formula & space group & case & functional & remark & result \\
\hline
Ba2VS4 & I4/mmm & In substituting for V, 1 in 5 & r2SCAN+rVV10 & doubtful: it includes the strain energy of another functional's geometry & substitution energy 1.67 eV \\
Pt1 Rh2 S4 & I41/amd & - & AM05 & - & density of states within about 0.4 eV of the Fermi level 0.539 states/eV per atom \\
Br6 Tl2 W1 & I4/m & - & BEEF-vdW & doubtful: it includes the strain energy of another functional's geometry & formation energy -0.78 eV/atom \\
LaInO & P4/nmm & (100) surface, 6.1 Å film & r²SCAN & - & theoretical band gap 0.00 eV \\
Ba2 Cu1 O7 Si2 & P-421m & Sb_Si, on 1 of 8 sublattice sites & r2SCAN+D3(BJ) & - & net spin moment of the cell 3 μB; largest spin moment on one atom 0.635 μB \\
Al4 As1 Ga1 P4 & I-4 & Te_P, on 1 of 16 sublattice sites & BLYP & - & theoretical widest gap near the Fermi level 1.696 eV; theoretical gap between filled and empty levels 0.000 eV \\
Al1 Ru4 Ta2 Ti1 & R-3m & (11-20) face, 8.7 Å thick layer & r²SCAN & - & surface energy 2.63 J/m2 \\
Mo1 S3 Se1 W1 & C2/m & atomically thin sheet, 1-layer & HSEsol & - & electron effective mass 0.36 m_e \\
beta-sodium azide & - & (10-10) face, 8.4 Å thick layer & PBEsol & - & electron affinity 2.21 eV \\
Ta3Mo & Pmma & - & PBEsol & - & density of states within about 0.2 eV of the Fermi level 0.916 states/eV per atom \\
Sc5Au4In & P4/mmm & (110) surface, 9.5 Å film & HISS & - & work function 3.89 eV \\
In1 V2 & I4/mmm & (100) face, 4.7 Å thick layer & PBEsol & - & surface energy 2.10 J/m2 \\
Ni4 Rh1 Ta1 & F-43m & - & rMS-RPBEl & - & density of states within about 0.4 eV of the Fermi level 1.044 states/eV per atom \\
Sr4Te3S & Pm-3m & - & HSE06@PBE & - & theoretical band gap 2.58 eV \\
Cs1 Pd1 Rb1 Se2 & Imm2 & (100) face, 15.3 Å thick layer & rev-vdW-DF2 & doubtful & work function 2.69 eV \\
Pt1 Si2 Y3 Zn3 & P-62m & (10-10) face, 11.7 Å thick layer & r²SCAN & - & surface energy 1.45 J/m2 \\